According to PET-MAD-S 1.6 (machine-learned potential), ordered NbAs0.25P0.75 (space group No. 5) has a V/N of 16.4 Å³/atom.
According to DFT (PBE), Sr2RhO4 (distrontium rhodate) (space group No. 139) (pressurized to 9 GPa) has a V/N of 13.2 Å³/atom.
According to MACE-MPA-0 (machine-learned potential), MnNi6Al (space group No. 123) has a V/N of 11.4 Å³/atom.
At the DFT (LDA) level, ordered TaW0.5Mo0.5S4 (space group No. 25) shows a V/N of 17.6 Å³/atom.
At the DFT (PBE) level, Ga2NP (space group P3m1) (-3% biaxial strain in the (0001) plane) shows a V/N of 15.4 Å³/atom.
At the GFN1-xTB (tight binding) level, GaAl2BP4 (space group No. 6) (biaxial ε_∥ = -1%, (001) plane) shows a V/N of 19.0 Å³/atom.
According to DFT (PBEsol), Cu2PbZrTe4 (space group No. 6) has a V/N of 26.4 Å³/atom.
According to BLYP, TaMn4Al8 (space group I4/mmm) has a V/N of 14.5 Å³/atom.
At the DFT (PBEsol) level, Ag2InN2I (space group No. 119) (biaxial ε_∥ = +0.5%, (001) plane) shows a V/N of 17.3 Å³/atom.
At the SevenNet-0 (machine-learned potential) level, Sn2ZrGeO8 (space group No. 25) shows a V/N of 11.5 Å³/atom.
At the MACE-MPA-0 (machine-learned potential) level, CoFe3B4 (space group No. 6) shows a V/N of 7.8 Å³/atom.
According to DFT (PBEsol), TaW2Mo3 (space group No. 6) (uniaxial [100] strain of -0.75%) has a V/N of 15.8 Å³/atom.